{"compound": "methylated amorphous SiO₂ with 2.8 × 10¹⁴ Si-CH₃/cm² and 1.4 × 10¹⁴ OH/cm² (SiOCH model)", "system": "reaction O-H* + MoOF4 → O-MoF4(OH)*, cell footprint 1.45 nm²", "method": "rev-vdW-DF2//r2SCAN+rVV10", "remark": "not checked against measurements; one patch of a glass that a learned potential made; the slab may have a lower form", "energy change of reaction from isolated reactants to adsorbed products [eV]": -0.21}
{"compound": "otherwise adsorbate-free Si(001)-(2×1)", "system": "reaction H* + H* → H2(g) (recombinative desorption) at neighbouring atoms of two dimers in one row (Si-H and Ge-H), cell cross-section 2.36 nm² parallel to the surface", "method": "r2SCAN+rVV10", "remark": "not checked against measurements; the reference surface relaxed to a lower form", "energy change of reaction, final state = separated products [eV]": 1.52, "reaction energy ΔE before by-product desorption, products adsorbed [eV]": 1.46, "ΔE_des of the gaseous product [eV]": 0.06}
{"compound": "Si(100)-(2×1):F with one F on each dimer atom", "system": "etch step (*Si)2(*SiF)Si• + PF5(g) → (*Si)2(*SiF)SiF + PF4(g) (the dangling bond taking F from PF5), simulation cell with a 1.18 nm² cross-section parallel to the surface", "method": "r2SCAN+rVV10", "remark": "not checked against measurements; its electronic state is in doubt", "E(adsorbed products) − E(separated reactants) [eV]": 0.29}
{"compound": "bare TiSi₂ (C54) (001)", "system": "reaction [C4H9S]* + Ru(tmm)(CO)3 → [C4H9S]Ru(tmm)(CO)2* + CO (Ru(tmm)(CO)3 = tricarbonyl(trimethylenemethane)ruthenium) at a full inhibitor layer of butanethiol (bound by BuSH → C4H9S* + H*; 5.1 per nm²), less one molecule per cell,, cell footprint 1.57 nm²", "method": "r2SCAN+rVV10", "remark": "not checked against measurements; other bonds change too; the slab has a lower form", "energy change of reaction from isolated reactants to adsorbed products [eV]": 1.18, "reaction energy between isolated reactants and isolated products [eV]": 1.01}
{"compound": "amorphous Si3N4 with 4.3 NH2 and 4.3 NH per nm², carrying the product of Mo(CO)6 → Mo(CO)5* + CO", "system": "reaction Mo(CO)5* + H2 → Mo(CO)4(H2)* + CO, cell footprint 1.16 nm²", "method": "r2SCAN+rVV10", "remark": "not checked against measurements; its edge-sharing tetrahedra may be unusually reactive; one patch of a glass that a learned potential made; the slab has a lower form", "energy change of reaction from isolated reactants to adsorbed products [eV]": 0.86, "reaction energy between isolated reactants and isolated products [eV]": 1.09, "gaseous product desorption energy [eV]": 0.23}
{"compound": "TiN(100) (clean surface)", "system": "reaction [C4H9S]* + MoCp2H2 → H* + [C4H9S]MoH(C5H5)2 (MoCp2H2 = bis(cyclopentadienyl)dihydridomolybdenum) at a full inhibitor layer of butanethiol (bound by BuSH → C4H9S* + ½ H2; 5.6 per nm²), less one molecule per cell,, cell footprint 1.78 nm²", "method": "optB88-vdW//r2SCAN+rVV10", "remark": "not checked against measurements; other bonds change too; the reference layer relaxed to a lower form", "energy change of reaction from isolated reactants to adsorbed products [eV]": 0.94, "reaction energy between isolated reactants and isolated products [eV]": 2.23}
{"compound": "OH-covered Cu₂O(100) (5.6 bridging OH per nm²), a model for native Cu oxide", "system": "reaction O-H* + AlMe2(OiPr) → O-AlMe2* + iPrOH (AlMe2(OiPr) = isopropoxodimethylaluminium), cell footprint 1.43 nm²", "method": "HSE06-D3(BJ)//r2SCAN+rVV10", "remark": "not checked against measurements", "energy change of reaction from isolated reactants to adsorbed products [eV]": -2.15, "reaction energy between isolated reactants and isolated products [eV]": -0.86, "gaseous product desorption energy [eV]": 1.29}
{"compound": "reaction of adsorbed cyclo[C(CHCH)CHCHCHCHCH] with adsorbed O to adsorbed cyclo[C(CCH)CHCHCHCHCH] and OH on Mo(110)", "method": "optB88-vdW//rev-vdW-DF2", "remark": "not checked against measurements", "reaction energy with each species adsorbed separately [eV]": 0.55}